| crystal | system | method | remark | decimal log of the ratio of uptake rates on TiN(100) and on Si3N4 at 250 °C | decimal log of the ratio of uptake rates on TiN(100) and on Si3N4 at 350 °C |
|---|---|---|---|---|---|
| uncovered TiN(100) vs. amorphous Si3N4 functionalized with NH2 at 4.3/nm² and NH at 4.3/nm² | initial uptake of (2,4-dimethylpentadienyl)(ethylcyclopentadienyl)ruthenium after the inhibitor pyridine (100 Pa; a layer with a one-molecule gap in each cell wherever it stays), under 10 Pa of precursor | transition-state theory on r2SCAN+rVV10 (no better than guessing on published processes) | this method missed its lab check on sticking probabilities; first steps on ideal surfaces, not a film's selectivity; one patch of a glass that a learned potential made; the slab has a lower form; this approach missed its lab check on selectivity; uptake on Si3N4 may be too low; uptake on TiN(100) may be too low | -44.2 | -38.1 |